Calculated properties

At the r2SCAN+U+rVV10 level, BaMnSn2F8 (P-1) shows an elastic constant (C44) of 10.2 GPa, an elastic constant (C55) of 11.0 GPa, an elastic constant (C66) of 23.4 GPa, an elastic constant (C14) of -3.6 GPa, an elastic constant (C15) of 10.9 GPa and an elastic constant (C16) of -0.2 GPa.
At the r2SCAN+rVV10 level, the potassium lithium titanium selenide K$_2$Li$_2$TiSe$_4$ (I$\bar{4}$2m, #121) (remark: elastically unstable) shows an elastic constant (C11) of 30.3 GPa, an elastic constant (C12) of 10.9 GPa, an elastic constant (C13) of 16.0 GPa, an elastic constant (C33) of 35.6 GPa, an elastic constant (C44) of -10.8 GPa and an elastic constant (C66) of 9.0 GPa.
At the r2SCAN meta-GGA level, LaMgON (Pca21) shows an elastic constant (C44) of 53.6 GPa, an elastic constant (C55) of 50.4 GPa and an elastic constant (C66) of 53.9 GPa.
At the r2SCAN meta-GGA level, ZrCu$_2$SeS$_2$ (C2/m, #12) shows an elastic constant (C46) of 2.3 GPa.
According to r2SCAN+U, SrCo$_3$P$_3$O$_{12}$ (Imma, #74) has an elastic constant (C44) of 47.9 GPa, an elastic constant (C55) of 51.2 GPa and an elastic constant (C66) of 54.8 GPa.
According to r2SCAN+rVV10, C7H7N2NdO8 (P-1) has an elastic constant (C24) of 2.5 GPa, an elastic constant (C25) of 10.7 GPa, an elastic constant (C26) of -8.7 GPa, an elastic constant (C34) of -3.5 GPa, an elastic constant (C35) of 5.7 GPa and an elastic constant (C36) of -4.9 GPa.
At the r2SCAN meta-GGA level, CuSeO$_4$ (Pnma, #62) shows an elastic constant (C11) of 152 GPa, an elastic constant (C12) of 48.6 GPa, an elastic constant (C13) of 59.3 GPa, an elastic constant (C22) of 87.8 GPa, an elastic constant (C23) of 31.8 GPa and an elastic constant (C33) of 80.6 GPa.
According to r2SCAN+rVV10, Bi$_2$AgSe$_3$Cl (P2$_1$/m, #11) has an elastic constant (C11) of 63.4 GPa, an elastic constant (C12) of 36.9 GPa, an elastic constant (C13) of 43.3 GPa, an elastic constant (C22) of 81.2 GPa, an elastic constant (C23) of 40.1 GPa and an elastic constant (C33) of 73.6 GPa.
According to r2SCAN meta-GGA, P3TeO9 (Cc) has an elastic constant (C44) of 20.0 GPa, an elastic constant (C55) of 17.1 GPa, an elastic constant (C66) of 23.1 GPa, an elastic constant (C15) of -22.7 GPa, an elastic constant (C25) of -2.9 GPa and an elastic constant (C35) of -3.3 GPa.
According to r2SCAN meta-GGA, intermetallic LaRh$_2$Cu$_4$ (I4/mmm, #139) has an elastic constant (C11) of 189 GPa, an elastic constant (C12) of 130 GPa, an elastic constant (C13) of 99.8 GPa, an elastic constant (C33) of 253 GPa, an elastic constant (C44) of 43.7 GPa and an elastic constant (C66) of 68.9 GPa.
At the r2SCAN meta-GGA level, intermetallic ScCuAl$_2$ (Cmcm, #63) shows an elastic constant (C11) of 195 GPa, an elastic constant (C12) of 42.2 GPa, an elastic constant (C13) of 94.8 GPa, an elastic constant (C22) of 211 GPa, an elastic constant (C23) of 54.3 GPa and an elastic constant (C33) of 158 GPa.
According to r2SCAN meta-GGA, intermetallic Y$_6$AgAl (I4/mmm, #139) has an elastic constant (C11) of 91.4 GPa, an elastic constant (C12) of 22.3 GPa, an elastic constant (C13) of 40.5 GPa, an elastic constant (C33) of 68.3 GPa, an elastic constant (C44) of 43.9 GPa and an elastic constant (C66) of 28.7 GPa.
According to r2SCAN+U, Co$_2$O$_3$H$_3$Cl (C2/m, #12) has an elastic constant (C11) of 97.9 GPa, an elastic constant (C12) of 53.8 GPa, an elastic constant (C13) of 36.5 GPa, an elastic constant (C22) of 90.3 GPa, an elastic constant (C23) of 31.9 GPa and an elastic constant (C33) of 108 GPa.
At the r2SCAN+rVV10 level, Ba5P2OSe (Cmc21) shows an elastic constant (C11) of 67.1 GPa, an elastic constant (C12) of 27.9 GPa, an elastic constant (C13) of 28.3 GPa, an elastic constant (C22) of 50.7 GPa, an elastic constant (C23) of 8.3 GPa and an elastic constant (C33) of 42.8 GPa.
At the r2SCAN meta-GGA level, intermetallic HfZrNb$_2$Sn$_2$ (I4mm, #107) shows an elastic constant (C11) of 154 GPa, an elastic constant (C12) of 135 GPa, an elastic constant (C13) of 94.3 GPa, an elastic constant (C33) of 245 GPa, an elastic constant (C44) of 46.3 GPa and an elastic constant (C66) of 128 GPa.
At the r2SCAN meta-GGA level, Sr2YMnS5 (Cmc21) shows an elastic constant (C11) of 111 GPa, an elastic constant (C12) of 31.7 GPa, an elastic constant (C13) of 34.7 GPa, an elastic constant (C22) of 60.0 GPa, an elastic constant (C23) of 37.1 GPa and an elastic constant (C33) of 67.2 GPa.
According to r2SCAN meta-GGA, intermetallic ScAg$_2$Ga (P6$_3$/mmc, #194) has an elastic constant (C11) of 156 GPa, an elastic constant (C12) of 88.8 GPa, an elastic constant (C13) of 55.3 GPa, an elastic constant (C33) of 171 GPa and an elastic constant (C44) of 34.7 GPa.
According to r2SCAN meta-GGA, intermetallic Sc$_3$ZrRu$_2$ (P4/mmm, #123) has an elastic constant (C11) of 206 GPa, an elastic constant (C12) of 71.6 GPa, an elastic constant (C13) of 66.0 GPa, an elastic constant (C33) of 138 GPa, an elastic constant (C44) of 46.6 GPa and an elastic constant (C66) of 32.9 GPa.
At the r2SCAN+rVV10 level, In$_3$AsTeSe$_2$ (Cm, #8) shows an elastic constant (C46) of 5.5 GPa.
According to r2SCAN meta-GGA, the lanthanum palladium silicide LaPd$_2$Si$_2$ (I4/mmm, #139) has an elastic constant (C11) of 203 GPa, an elastic constant (C12) of 72.4 GPa, an elastic constant (C13) of 102 GPa, an elastic constant (C33) of 203 GPa, an elastic constant (C44) of 71.2 GPa and an elastic constant (C66) of 46.4 GPa.
According to r2SCAN+U, V$_3$O$_4$F$_2$ (P$\bar{1}$, #2) has an elastic constant (C11) of 286 GPa, an elastic constant (C12) of 138 GPa, an elastic constant (C13) of 134 GPa, an elastic constant (C22) of 277 GPa, an elastic constant (C23) of 114 GPa and an elastic constant (C33) of 323 GPa.
At the r2SCAN meta-GGA level, ZnY$_6$Si$_2$S$_{14}$ (P3, #143) shows an elastic constant (C15) of -1.5 GPa.
At the r2SCAN meta-GGA level, LaCuAuSi2 (I-4m2) shows an elastic constant (C11) of 193 GPa, an elastic constant (C12) of 59.6 GPa, an elastic constant (C13) of 85.4 GPa, an elastic constant (C33) of 200 GPa, an elastic constant (C44) of 83.1 GPa and an elastic constant (C66) of 52.0 GPa.
According to r2SCAN meta-GGA, Ti3Ga2 (P4/mbm) has an elastic constant (C11) of 227 GPa, an elastic constant (C12) of 59.1 GPa, an elastic constant (C13) of 99.5 GPa, an elastic constant (C33) of 142 GPa, an elastic constant (C44) of 107 GPa and an elastic constant (C66) of 90.5 GPa.
At the r2SCAN+U level, Mn$_2$CaSi$_4$O$_{12}$ (P1, #1) shows an elastic constant (C11) of 144 GPa, an elastic constant (C12) of 77.1 GPa, an elastic constant (C13) of 67.6 GPa, an elastic constant (C22) of 225 GPa, an elastic constant (C23) of 86.0 GPa and an elastic constant (C33) of 193 GPa.
According to r2SCAN meta-GGA, Ta3Mo (P21/m) has an elastic constant (C11) of 337 GPa, an elastic constant (C12) of 152 GPa, an elastic constant (C13) of 169 GPa, an elastic constant (C22) of 307 GPa, an elastic constant (C23) of 187 GPa and an elastic constant (C33) of 292 GPa.
At the r2SCAN meta-GGA level, BaMgIn2Al (I-4m2) shows an elastic constant (C11) of 76.4 GPa, an elastic constant (C12) of 24.1 GPa, an elastic constant (C13) of 27.2 GPa, an elastic constant (C33) of 76.5 GPa, an elastic constant (C44) of 36.8 GPa and an elastic constant (C66) of 29.5 GPa.
According to r2SCAN meta-GGA, Ca2Pd5In (I4/mmm) has an elastic constant (C11) of 160 GPa, an elastic constant (C12) of 59.1 GPa, an elastic constant (C13) of 88.4 GPa, an elastic constant (C33) of 143 GPa, an elastic constant (C44) of 59.5 GPa and an elastic constant (C66) of 41.1 GPa.
At the r2SCAN meta-GGA level, Ag$_2$S$_2$O$_7$ (P$\bar{1}$, #2) shows an elastic constant (C44) of 10.1 GPa, an elastic constant (C55) of 6.3 GPa, an elastic constant (C66) of 10.2 GPa, an elastic constant (C14) of 2.5 GPa, an elastic constant (C15) of -1.3 GPa and an elastic constant (C16) of 0.6 GPa.
According to r2SCAN+U, GdCu3Fe4O12 (Im-3) has an elastic constant (C11) of 345 GPa, an elastic constant (C12) of 143 GPa and an elastic constant (C44) of 103 GPa.
According to r2SCAN meta-GGA, intermetallic MgHf$_3$Ir$_4$ (R$\bar{3}$m, #166) (remark: elastically unstable) has an elastic constant (C11) of 273 GPa, an elastic constant (C12) of 199 GPa, an elastic constant (C13) of 134 GPa, an elastic constant (C33) of 329 GPa, an elastic constant (C44) of -36.9 GPa and an elastic constant (C14) of -77.0 GPa.
At the r2SCAN meta-GGA level, intermetallic Y$_3$NiIr (C2/m, #12) shows an elastic constant (C44) of 30.4 GPa, an elastic constant (C55) of 18.6 GPa, an elastic constant (C66) of 26.4 GPa, an elastic constant (C15) of 12.8 GPa, an elastic constant (C25) of 6.8 GPa and an elastic constant (C35) of -5.8 GPa.